DFT results

1. Si in Fd-3m, Ni occupying an interstitial site at a (111) extrinsic fault, charge state 0: PBEsol on rescaled r2SCAN geometries (VASP) (remark: not checked against measurements) E_seg at the lowest-energy site in or beside the fault (negative means bound) -0.369 eV
2. wurtzite AlN, Li on the Al site (LiAl), neutral charge state, spin magnetic moment 2 μB: DFT (PBEsol) (remark: its small supercell probably lowers the symmetry; rough, as its electronic state depends on the k-points; sensitive to a small gap between the defect's levels) minimum principal value of the onsite force-constant tensor Φii of the lithium atom 3.3 eV/Å², middle eigenvalue of the on-site force-constant matrix of Li 4.8 eV/Å², on-site force constant of Li along the stiffest direction 6.1 eV/Å²
3. amorphous oxide of In and Ga in the atomic ratio 3:1, 18 Ga atoms, undefected host, quenched structure no. 3: DFT (r2SCAN) (remark: not checked against measurements; a learned potential made the glass) standard deviation of the initial-state Ga 1s core-level shift across atoms 0.20 eV, most negative Ga 1s core-level binding-energy shift from the average (initial-state approximation) -0.39 eV, maximum initial-state Ga 1s binding-energy shift relative to the mean over these atoms 0.34 eV
4. fcc Au/fcc Ir (111) interface, sequence from the lowest layer up, 12:13 near-coincidence of surface cells, strains within 1.5%, 16° rotation between one crystal's close-packed rows and the next's: PBEsol + SOC + Landauer transport (remark: the same calculation in r2SCAN missed its lab check; an idealized interface) specific resistance 0.715 fΩ m², electron reflection coefficient R (mean), bottom Au side incidence 24.9 %, mean electron reflectance for downward incidence from the upper Ir 64.5 %, Landauer conductance divided by cross-sectional area 0.6252 ×10¹⁵ S/m²
5. substitutional Sb at the Sc site 2.6 Å below the Al/Sc-terminated Al3Sc(111) surface, Sb shifts off the site during geometry optimization: r2SCAN+rVV10 on rescaled rev-vdW-DF2 geometries (remark: the same calculation in rev-vdW-DF2 missed its lab check on pure metals) substitutional impurity formation energy (μ_Sb set by gaseous SbH3 minus 3/2 H2, μ_Sc by bulk solid Sc) 1.66 eV, segregation energy E_seg with respect to the same type of site at a depth of 4.9 Å (negative if this site is favoured) -1.10 eV
6. gadolinium-doped GaN, hexagonal BN-like polymorph with planarity enforced, 8.33% cation-site doping, Ga44Gd4N48 SQS supercell, one configuration, coherent with wurtzite (0001) at +1% biaxial strain: r2SCAN+rVV10 V/N_cation 23.18 Å³, c/a axial ratio 1.534, mean in-plane stress (tensile positive) -12.0 GPa
7. (CH3)3CN(ads) → CH3C(CH2)(CH3)N(ads) + H(ads) on Al-terminated Al3Ta(110): r2SCAN+rVV10//rev-vdW-DF2 (remark: the same calculation in rev-vdW-DF2 missed its lab check) forward barrier Ea,fwd, referenced to the adsorbed reactant 1.98 eV
8. gas-phase dissociation SiMe2(NHMe)⁻ → SiMe2 + NHMe⁻: ωB97M-V//ωB97X-D3(BJ) (remark: not checked against measurements) 0 K dissociation energy 3.47 eV